| compound | symmetry | system | theory | volume [Å³ per atom] |
|---|---|---|---|---|
| Sn3HfO8 | P-4m2 | at 2.5 GPa | GGA-PBEsol | 13.6 |
| Ti4O | Pm-3m, no. 221 | - | HSE | 14.1 |
| VGaF3 | Pm-3m, no. 221 | - | r²SCAN | 13.9 |
| Sc3AsS2Se4 | Cm, no. 8 | under uniaxial strain of +1.5% in the [010] direction | LDA | 21.5 |